Simulation summary

At the DFT (r2SCAN) level, KCu6Se5 in No. 115 shows a ρ_calc of 5.73 g/cm3, an E_compound − E_competing phases of 5 meV per atom, a cohesive energy of the solid of 3.45 eV/atom and a total DOS at the Fermi energy of 0.61 per eV per atom. According to r2SCAN+rVV10, yttrium triiodide in No. 148 has a ρ_calc of 4.59 g/cm3, an E_compound − E_competing phases of -215 meV per atom and a cohesive energy of the solid of 3.78 eV/atom. Experiment gives it a density of 4.62 g/cm³ (trigonal) and a cohesive energy of 3.46 eV per atom (heats of formation). At the DFT (PBEsol) level, LaMgPd in No. 189 shows a ρ_calc of 6.45 g/cm3 and a total DOS at the Fermi energy of 0.72 per eV per atom. At the DFT (r2SCAN) level, SrSiP2 in No. 122 shows a ρ_calc of 3.21 g/cm3, an E_compound − E_competing phases of 15 meV per atom and a cohesive energy of the solid of 4.14 eV/atom. At the DFT (r2SCAN) level, YAgS2 in No. 109 shows a ρ_calc of 4.92 g/cm3 and an E_compound − E_competing phases of 22 meV per atom. At the r2SCAN+rVV10 level, HfTaPb5Te in No. 59 shows a ρ_calc of 11.14 g/cm3, an E_compound − E_competing phases of 39 meV per atom, a cohesive energy of the solid of 4.30 eV/atom and a total DOS at the Fermi energy of 0.46 per eV per atom. According to DFT (PBEsol), LiTbPt2 in No. 225 has a ρ_calc of 13.19 g/cm3 and a total DOS at the Fermi energy of 0.30 per eV per atom. According to r2SCAN+D3, CdBrF in No. 62 has a ρ_calc of 5.39 g/cm3. According to r2SCAN+D4, Mo2BTeSe4 in No. 164 has a ρ_calc of 6.43 g/cm3. According to r2SCAN+rVV10, ordered Hg0.5Zn0.5Cl2 in No. 82 has a ρ_calc of 4.30 g/cm3, an E_compound − E_competing phases of 44 meV per atom and a cohesive energy of the solid of 2.37 eV/atom. According to DFT (r2SCAN), Rb4TiO4 in No. 82 has a ρ_calc of 3.64 g/cm3, an E_compound − E_competing phases of 84 meV per atom and a cohesive energy of the solid of 4.25 eV/atom. At the rev-vdW-DF2 level, Bi2InPSe3 in R3m shows a ρ_calc of 6.65 g/cm3 and an E_compound − E_competing phases of 76 meV per atom. At the DFT (r2SCAN) level, NbMoB2 in No. 38 shows a ρ_calc of 8.07 g/cm3, an E_compound − E_competing phases of -6 meV per atom, a cohesive energy of the solid of 6.80 eV/atom and a total DOS at the Fermi energy of 0.39 per eV per atom. At the r2SCAN+rVV10 level, Li5Hg3 in P4/mmm shows a ρ_calc of 7.65 g/cm3, an E_compound − E_competing phases of 13 meV per atom, a cohesive energy of the solid of 1.61 eV/atom and a total DOS at the Fermi energy of 0.33 per eV per atom. According to DFT (r2SCAN), RbCu4Se3 in No. 123 has a ρ_calc of 5.94 g/cm3, an E_compound − E_competing phases of 12 meV per atom, a cohesive energy of the solid of 3.44 eV/atom and a total DOS at the Fermi energy of 0.39 per eV per atom. At the r2SCAN+rVV10 level, TlLaS2 in No. 166 shows a ρ_calc of 5.86 g/cm3, an E_compound − E_competing phases of 8 meV per atom and a cohesive energy of the solid of 4.92 eV/atom.